Calculated properties

DFT (LDA) predicts that CuAu-I ordered InGaAs2 (P-4m2) (at 1.5 GPa) (remark: without LO-TO splitting) has a highest-frequency Γ mode without LO–TO splitting of 253 cm⁻¹. DFT-PBEsol predicts that ScInO₃ (R32) ((0001) in-plane biaxial strain of +3%, no out-of-plane cell relaxation) has a computed minimum direct band gap of 2.629 eV.